Computed values

[HSE] C (Fd-3m), Mo on C's site, charge +1, spin 1/2, about C2v symmetry, nucleus: C with 3 C at 1.50 to 1.52 Å and 1 Mo at 1.85 Å, 1.85 Å from the atom with the most spin, mean of 2 alike: A_iso(¹³C) = -14.1 MHz, ¹³C anisotropic hyperfine parameter b (A∥ = a + 2b) = -0.80 MHz, site spin magnetisation (Voronoi-cell integration) = 0.014 electrons, PAW-sphere s spin population of the atom = -0.002 electrons, net p-electron spin within the atom's projector augmented-wave sphere = -0.013 electrons
[HSE] Si2N2O (Cmc21), Ni on Si's site, charge 0, spin 2, about C1 symmetry, nucleus: N with 2 Si at 1.69 Å and 1 Ni at 1.85 Å, 1.85 Å from the atom with the most spin: a_iso(¹⁴N) = 10.1 MHz, ¹⁴N anisotropic hyperfine constant b (A∥ = a + 2b) = -1.87 MHz, quadrupolar coupling constant C_Q for nitrogen-14 = -1.18 MHz, electric field gradient asymmetry parameter = 0.20, site spin magnetisation (Voronoi-cell integration) = 0.277 electrons, PAW-sphere s spin population of the atom = 0.016 electrons
[optB88-vdW//rev-vdW-DF2] CF₄ on Ir(100) (remark: the same calculation in rev-vdW-DF2 missed its lab check on binding energies): ΔG of adsorption at 200 °C and a pressure of 10 Pa, harmonic adsorbate model = 0.82 eV, ΔG of adsorption at 300 °C and a pressure of 10 Pa, harmonic adsorbate model = 1.02 eV, ΔG of adsorption at 400 °C and a pressure of 10 Pa, harmonic adsorbate model = 1.22 eV
[HSE] monoclinic HfO₂ (P2₁/c, no. 14), barium-vacancy pair (BaHf–VO), charge -3, spin 1/2, on the O site with 3 Hf at a mean 2.08 Å, about C1 symmetry, nucleus: O with 4 Hf at 2.11 to 2.41 Å, 2.41 Å from the atom with the most spin: Fermi contact hyperfine coupling a_iso of ¹⁷O = -7.36 MHz, A_dip(¹⁷O) (A∥ = A_iso + 2A_dip) = -1.16 MHz, ¹⁷O nuclear quadrupole coupling e²Qq/h = -0.74 MHz, electric field gradient asymmetry parameter = 0.44, site spin magnetisation (Voronoi-cell integration) = 0.011 electrons, PAW-sphere s spin population of the atom = 0.001 electrons
[HSE06 on r2SCAN geometries] a-Ga-Zn-O (cation ratio Ga:Zn = 1:2), O atom (bonded to 1 Ga and 2 Zn; 2.97 Å from the defect) at interstitial H (charge -1; as H on metal; nearest metals Zn at 1.6 Å, Zn at 1.6 Å, Ga at 3.0 Å, Zn at 3.5 Å and Zn at 3.6 Å) (remark: such values missed their lab check; a learned potential made the glass; usually not the lowest form at this charge; includes a lasting rearrangement of the glass): ¹⁷O QCC (C_Q) = 4.52 MHz
[r²SCAN] a-In-Ga-O (cation ratio In:Ga = 2:1), O atom (bonded to 4 In; 3.81 Å from the defect) at an O vacancy (charge +2; the missing O was bonded to 2 In and 1 Ga; nearest metals Ga at 2.6 Å, In at 2.6 Å, In at 2.8 Å, In at 3.2 Å and In at 3.4 Å) (remark: not checked against measurements; a learned potential made the glass; includes a lasting rearrangement of the glass; without the cell's charged background, about 0.2 eV higher per unit of positive charge; with the core hole its sign may differ): initial-state oxygen 1s core-electron binding energy minus its mean value in the film without defects = -0.14 eV, initial-state chemical shift of the O 1s XPS binding energy from the same atom's defect-free value = -0.19 eV
[rev-vdW-DF2] 4H-SiC(0001), with one OH on each top Si atom, band of the O-H stretch of hydrogen-bonded OH bonded to Hf and Si (the higher in wavenumber of 2 such; one mode per cell) at the reacting site after the step O-H* + Hf(NMe2)4 → O-Hf(NMe2)3* + HNMe2, 1.0 nm² cell (remark: an idealized termination; the product may have lower forms): harmonic vibrational wavenumber ν̃ = 3402 cm-1
[HISS] rutile TiO2 (P42/mnm), Ni on Ti's site, net spin 1 μB at charge -1 and 2 μB at charge -2 (remark: depends on the cell's size; the host also self-traps holes; such barriers missed their lab check, and real ones can be far lower): E_b,p (classical, CC diagram, q = -2 before capture) = 0.01 eV, Marcus barrier for hole capture in charge state -2 = 0.01 eV
[HSE] alpha-quartz SiO2 (P3221), Zr on Si's site next to interstitial Li, net spin 0 μB at charge +1 and 1 μB at charge 0: donor level (+1/0) above E_v = 6.16 eV, donor level (+1/0) below E_c = 1.66 eV
[r2SCAN+rVV10] interfacial Ru in a coherent heterostructure of Cu(111) and two h-BN layers, most open Cu site, solute density 1/0.66 nm⁻², coincidence cell 1:1, twist 0°, ε(BN) = 0.7%, 0.7% (remark: not checked against measurements; an idealized interface, with no sites tried inside the BN): solute segregation energy, referenced to a substitutional site in bulk Cu (negative values favour segregation) = 0.24 eV
[rev-vdW-DF2] N₂H₄(a) → NH₂NH(a) + H(a) on the Mo(321) surface with a preadsorbed chlorine density of 7.2 atoms/nm², simulation cell of 1.11 nm² in the surface plane (remark: this method missed its lab check on clean surfaces' barriers): forward activation barrier from the adsorbed reactant = 0.64 eV, reverse activation barrier from the separately adsorbed products = 1.20 eV, ΔE_a,app (covered − clean), with gas-phase reference states = 0.13 eV
[DD-PBE0 on HSE06 geometries] BN (F-43m), Mg on B's site next to a vacancy of N, charge -1, spin 1/2, about Cs symmetry, nucleus: B with 3 N at 1.54 to 1.55 Å, with the most spin: ¹¹B isotropic HFCC = 247 MHz, axial part b of the boron-11 hyperfine tensor (where A∥ = a + 2b) = 39.2 MHz, ¹¹B quadrupolar coupling constant C_Q = -1.02 MHz, site spin magnetisation (Voronoi-cell integration) = 0.522 electrons
[HISS + one-dimensional multiphonon theory with HSE06 coupling] α-Al₂O₃, molybdenum incorporated on the aluminum sublattice (MoAl), total magnetic moment 0 μB for q = +3 and 1 μB for q = +2 (remark: the carrier changes its orbital on the way; the repulsion is overstated; such values missed their lab check badly, and real capture can be far faster): σ_p (direct multiphonon, 300 K, q = +2) = 1.7e-21 cm²
[HSE06 on r2SCAN geometries] amorphous In-Ga-Zn oxide (In:Ga:Zn = 1:2:1), O atom (bonded to 1 In, 1 Ga and 2 Zn; 2.68 Å from the defect) at interstitial H (charge -1; as H on metal; nearest metals Ga at 1.6 Å, Zn at 2.6 Å, Ga at 2.8 Å, Zn at 2.9 Å and In at 3.0 Å) (remark: such values missed their lab check; a learned potential made the glass; usually not the lowest form at this charge; includes a lasting rearrangement of the glass): ¹⁷O QCC (C_Q) = -3.15 MHz
[r2SCAN+rVV10] a free-standing (011) film of 8 cation layers cut from monoclinic (P21/c) ZrO2, with 1 × (3 O replaced by 2 N) on each face per 38 Å² cell (remark: not checked against measurements; the k-mesh can miss a band edge): depth of the conduction band minimum below the vacuum level, averaged over both faces = 1.44 eV, calculated bandgap (counting any surface states) = 3.8 eV
[r²SCAN] a-In-Zn-O (cation ratio In:Zn = 1:2), O atom (bonded to 2 In and 2 Zn; 3.36 Å from the defect) at interstitial H (charge +1; as a hydroxyl; nearest metals Zn at 2.5 Å, Zn at 2.5 Å, Zn at 2.7 Å, Zn at 2.7 Å and In at 2.8 Å) (remark: not checked against measurements; a learned potential made the glass; without the cell's charged background, about 0.2 eV higher per unit of positive charge; with the core hole its sign may differ): initial-state oxygen 1s core-electron binding energy minus its mean value in the film without defects = 0.46 eV, initial-state chemical shift of the O 1s XPS binding energy from the same atom's defect-free value = 0.46 eV
[PBEsol on r2SCAN+rVV10 geometries] shorted FeCAP made of (001)-oriented Pca21 HfO₂ and Mo(110) electrodes, 8 cation planes thick, bcc Mo strained to fit the film, abrupt single-domain model, polarization counted from cubic fluorite, polarized from bottom to top, with one O moved from the film's outermost layer into the electrode at the bottom interface, one per 79 Å², neutral cell (remark: the same calculation in r2SCAN+rVV10 missed its lab check): energy to transfer that O atom into the electrode = 2.72 eV
[harmonic transition-state theory on rev-vdW-DF2] surface dissociation step CH₃C(CH)OH* + * → CH₃C(CH)O* + H* on Al/Ru-terminated RuAl(110) (remark: this method missed its lab check on barriers): log10(k_f/s⁻¹) at 200 °C = 8.5, log10(k_f/s⁻¹) at 300 °C = 9.3, log10(k_f/s⁻¹) at 400 °C = 9.8, 300 °C reverse rate constant per site at unit coverages, log10(k/s⁻¹) = 0.5
[rev-vdW-DF2] amorphous InGaZnO₄ with a surface OH density of 6.9 nm⁻², band of the Ga-O stretch of O bonded to Ga and Si (one mode per cell) at the reacting site before the step O-H* + O-SiH2(NHtBu)* → (O)2SiH2* + tBuNH2 (earlier: SiH2(NHtBu)2 binds at O-H and loses NHtBu as tBuNH2), lateral cell size 1.2 nm² (remark: one small patch, and a learned potential made the glass): average interatomic distance in the bonds that stretch = 1.805 Å
[PBEsol on r2SCAN+rVV10 geometries] a shorted capacitor of polar (Pca21) ZrO2 (001) between RhAl(110) electrodes, 8 cation planes thick, CsCl-type RhAl strained to fit the film, abrupt single-domain model, polarization counted from cubic fluorite (remark: not checked against measurements): out-of-plane electric field in the film (negative when opposite to the polarization) = 2.7 MV/cm
[PBE0-D3(BJ)/SMD//B3LYP-D4] SiGe etching by aqueous HF₂⁻ plus NH₄⁺ (cluster GeH₃-SiH₃, Ge-Si bond broken), 3 additional explicit water molecules, 1 M preassociated etchant, direct pathway without adduct formation (remark: this method missed its lab check): Gibbs free energy of association of the separated reactants into the reactant complex at 25 °C = 29.4 kJ mol⁻¹, ΔG_TS vs. isolated reactants (Ge–F formation + Ge–Si scission + H transfer, T = 25 °C) = 163.0 kJ mol⁻¹, Gibbs free energy change from the separated reactants to the product complex at 25 °C = 32.7 kJ mol⁻¹
[HSE06 on r2SCAN geometries] amorphous Ga-Zn oxide (Ga:Zn = 2:1), O atom (bonded to 3 Ga; 3.85 Å from the defect) at interstitial H (charge -1; as H on metal; nearest metals Ga at 1.6 Å, Ga at 2.0 Å, Ga at 2.5 Å, Ga at 3.1 Å and Zn at 3.4 Å) (remark: such values missed their lab check; a learned potential made the glass; usually not the lowest form at this charge): ¹⁷O QCC (C_Q) = 5.96 MHz
[rev-vdW-DF2] NH₂/NH-terminated amorphous Si₃N₄ (4.3 NH₂/nm², 4.3 NH/nm²), band of the antisymmetric N-H stretch of weakly hydrogen-bonded NH2 bonded to Si (one mode per cell) at the reacting site after the step N-H* + SiMe3(NMe2) → N-SiMe3* + HNMe2, lateral cell size 1.2 nm² (remark: not checked against measurements; one small patch, and a learned potential made the glass; the product may have lower forms): out-of-plane IR intensity per cell = 0.9 km/mol
[harmonic transition-state theory on r2SCAN+rVV10//rev-vdW-DF2] dissociation of adsorbed Al(dmap)(CH₃)₂ into adsorbed Al(CH₃)₂ and adsorbed dmap on Al-terminated NiAl(100), dmap: 1-dimethylamino-2-propoxide (remark: the same calculation in rev-vdW-DF2 missed its lab check on barriers): log10(k_f/s⁻¹) at 200 °C = 8.3, log10(k_f/s⁻¹) at 300 °C = 9.2, log10(k_f/s⁻¹) at 400 °C = 9.8, 300 °C reverse rate constant per site at unit coverages, log10(k/s⁻¹) = 6.9, log10 of the reaction probability per gas-surface collision at 300 °C = 0.0
[PW6B95-D3(BJ)//ωB97X-D3(BJ)] CoCl₂ + N₂H₄ → Co(NH₂)₂Cl₂ (gas phase, oxidative addition) (remark: the same calculation in ωB97M-V missed its lab check on transition metals' reaction enthalpies; a ground state's spin is unsure): enthalpy of reaction at 298 K = 36.8 kJ mol⁻¹
[HSE] 1T-HfS₂ (monolayer, free-standing), defect: Cr adatom (remark: may be a broken-symmetry spin state; such sites, shapes and spins missed their lab check): net magnetic moment from spin at q = -1 = 3 μB, net magnetic moment from spin at q = -2 = 2 μB
[ωB97M-V//ωB97X-D3(BJ)] gas-phase protolysis Sn(N(CH₃)₂)4 + HI → Sn(N(CH₃)₂)3I + HN(CH₃)₂: enthalpy of reaction at 298 K = -115.7 kJ mol⁻¹, reaction Gibbs energy Δ_rG at 100 °C and 1 bar = -125.9 kJ mol⁻¹, reaction Gibbs energy Δ_rG at 200 °C and 1 bar = -129.0 kJ mol⁻¹, reaction Gibbs energy Δ_rG at 300 °C and 1 bar = -131.9 kJ mol⁻¹, reaction Gibbs energy Δ_rG at 400 °C and 1 bar = -134.8 kJ mol⁻¹
[HSE06 on r2SCAN geometries] non-crystalline In–Ga–Zn oxide with [In]:[Ga]:[Zn] = 5:1:6, In atom (bonded to 6 O; 3.96 Å from the defect) at interstitial H (charge +1; as a hydroxyl; nearest metals In at 2.6 Å, In at 2.7 Å, In at 2.7 Å, Zn at 2.9 Å and Ga at 2.9 Å) (remark: such values missed their lab check, which had only other elements; a learned potential made the glass; includes a lasting rearrangement of the glass): ¹¹⁵In quadrupolar coupling constant C_Q = -123 MHz
[r²SCAN] C54 TiSi₂(001)/TaN(0001) (WC type, Ta-terminated) coincidence interface with C at a substitutional Si site, one solute per 1.38 nm² of interface, 7:19 surface-cell match, rotation angle 4.2°, TaN under -1.2% and -1.8% in-plane strain, a shortest, c longest (remark: this method missed its lab check; an idealized interface, with no sites tried inside the TaN; the host has moments that may be an artifact; a lower, rearranged form on a fracture surface isn't counted; may depend strongly on the coverage; the conductor would break within itself first): Δ(2γ_int) per solute atom in the Rice-Wang model, solute on the TaN fracture surface (negative = embrittling) = -0.68 eV, ΔW_sep (solute on the TaN fracture surface) = -0.08 J m⁻²
[r²SCAN] amorphous In-Ga-Zn oxide (In:Ga:Zn = 2:3:1), O atom (bonded to 3 Ga; 3.78 Å from the defect) at interstitial H (charge -1; as a hydroxyl; nearest metals Ga at 2.4 Å, Zn at 2.6 Å, In at 2.8 Å, Ga at 3.0 Å and Ga at 3.1 Å) (remark: such values missed their lab check; a learned potential made the glass; metals trap two of the electrons, and in HSE06 such forms are almost never as stable as charge +1; includes a lasting rearrangement of the glass): ¹⁷O QCC (C_Q) = 5.48 MHz, quadrupolar asymmetry parameter η_Q = 0.30
[r2SCAN on r2SCAN+rVV10 geometries] clean W(110), intact adsorbed CoCp(CO)2, coverage 0.88 × 10¹⁴ cm⁻² (remark: at best metastable, as a reacted form is lower): work function after adsorption = 4.08 eV
[PBEsol at r2SCAN's lattice] ZnO, gallium-sodium pair (GaZn–NaZn), charge 0, C1 symmetry, local vibrational mode: the highest of 3 found about its light atoms, mostly of atoms other than the defect's Na (remark: its lab check passed, but had no case like this; the defect has a further local mode, which wasn't calculated): ω_harm = 646 cm-1